Within r2SCAN+rVV10, (001)-oriented polar orthorhombic HfO2 (space group Pca2_1) between short-circuited (0001)-oriented ruthenium electrodes (8 cation planes thick, hcp Ru strained to fit the film, abrupt single-domain model, polarization counted from cubic fluorite, polarized from bottom to top, with one O moved from the film's outermost layer into the electrode at the bottom interface, one per 79 Å², neutral cell) (remark: not checked against measurements; the electrode is strained by up to 6.4%; the moved atom left the layer that it was put in) is found to have a distance from the removed atom's site to the nearest ruthenium after ionic relaxation of 1.84 Å, a distance from the removed atom's site to the nearest oxygen after ionic relaxation of 2.12 Å, a distance from the removed atom's site to the nearest hafnium after ionic relaxation of 2.22 Å, an equilibrium distance from the moved O to the nearest Ru of 1.98 Å and a distance from the moved O to the nearest O (after relaxation) of 2.50 Å.